Simulation summary

## Li4ScIn3Si8O24 (space group P2)
DFT (r2SCAN) results
mean atoms-in-molecules (AIM) charge on Li: 0.91 e
mean atoms-in-molecules (AIM) charge on Sc: 2.16 e
mean atoms-in-molecules (AIM) charge on In: 2.04 e
mean atoms-in-molecules (AIM) charge on Si: 3.34 e
mean atoms-in-molecules (AIM) charge on O: -1.61 e

## La2PtAu3Ga4 (space group P-4m2)
DFT (r2SCAN) results
ΔEf: -0.82 eV atom⁻¹

## BaGaSiH (space group P3m1)
DFT (r2SCAN) results
E above hull: 0.0 meV atom⁻¹
cohesive energy (E_coh): 3.50 eV atom⁻¹
ρ_calc: 4.72 g/cc

## ScAuAl (space group P-62c)
DFT (r2SCAN) results
Sc 3d projected DOS at the Fermi level (states/eV per Sc atom): 0.62
Au 5d projected DOS at the Fermi level (states/eV per Au atom): 0.059
Al 3p projected DOS at the Fermi level (states/eV per Al atom): 0.28

## ScHfCu6 (space group Pmm2)
DFT (r2SCAN) results
density of states at the Fermi energy including spin-orbit interaction: 0.43 per eV per atom
SOC-corrected cohesive energy: 4.34 eV atom⁻¹

## ZrNiPdSn (space group F-43m)
DFT (r2SCAN) results
density of states at the Fermi energy including spin-orbit interaction: 0.46 per eV per atom

## LiNbTeO6 (space group R3)
DFT (r2SCAN) results
per-atom electron population of the occupied O(2p) states: 5.0
barycentre of the filled part of the O 2p band referenced to the valence band edge Ev: -2.15 eV

## C7H8KNO3 (space group P2_1/c)
r2SCAN+rVV10 results
density of states effective mass of holes: 13 mₑ
Nv at room temperature: 1.2e+21 cm^-3
energy spacing of the two uppermost valence bands: 0.00 eV